First-principles data

With r2SCAN+rVV10, we obtain for a surface Rh atom (bonded to 9 Rh, and to O of the adsorbate; 0.1 Å above the adsorbate-free surface's top heavy atom) beside intact adsorbed SiMe3(OH) on bare Rh(111) surface (coverage = 1.01/nm2) a shortest bond length Rh-Rh of 2.69 Å, a longest bond length Rh-Rh of 2.71 Å and a bond length Rh-O (to the adsorbate) of 2.21 Å.